Simulation summary

Calculations on TaRhNiAu (I-4m2, tetragonal) with r2SCAN yield a density of 15.37 g/cm³, a mean distance to the nearest neighbour of 2.723 Å, a lattice constant a of 3.936 Å, a lattice constant c of 7.528 Å and a mean distance from the Au site to its 12 nearest neighbours of 2.743 Å.
With PET-MAD-S 1.6 (machine-learned potential), we obtain for SrPtSn3 (Fmm2) a volume of 26.3 Å³ per atom.
With PBEsol, we obtain for Au₆Zn₂Cu (P-1, triclinic) (remark: doubtful: the cell and its end members may not have kept one structure) an energy of mixing from Au2Cu and Au2Zn in the C2/m structure of -7.283 meV/atom.
Calculations on Au10SnGe (P-1) with PET-OMAD-S (machine-learned potential) yield a transverse speed of sound in a polycrystal of 0.694 km/s and an elastic Debye temperature of 90.86 K.
Calculations on TiTaGe (P4/nmm) with PBEsol yield a volume of 16.7 Å³ per atom.
With PBEsol, we obtain for InAl₂As₂Sb (Pm, monoclinic) a bulk modulus of 59 GPa.
Calculations on TiPd₂Sn (P4/mmm, tetragonal) with optB86b-vdW yield a density of states within about 0.2 eV of the Fermi level of 0.366 states/eV per atom and a mean Fermi velocity of 5.057 10⁵ m/s.
Calculations on SrHfNbVO₈ (Cm, monoclinic) with HSE06 yield a density of 4.586 g/cm³, a mean distance to the nearest neighbour of 1.839 Å, a lattice constant a of 9.021 Å, a lattice constant b of 5.893 Å, a lattice constant c of 7.328 Å and a β of the conventional cell of 89.45 °.
With r2SCAN+rVV10, we obtain for HfSnSe₂Te₂ (P3m1, trigonal) a lowest optical phonon at the zone centre (negative if imaginary) of 18.75 cm⁻¹.
Calculations on Sc₂IrNi₃ (R-3m, rhombohedral) with SevenNet-0 (machine-learned potential) yield a formation energy of -0.65 eV per atom.
Calculations on In₂Ga₂PAs₃ (P3m1, trigonal) (under uniaxial strain of +1.2% in the [0001] direction) with PET-OMAD-S (machine-learned potential) (remark: without LO-TO splitting) yield a highest zone-center phonon frequency of 309 cm⁻¹.
With r2SCAN, we obtain for Ca3Cu2Zn2P4 (P-3m1) (remark: without LO-TO splitting) a highest zone-center phonon frequency of 322 cm⁻¹.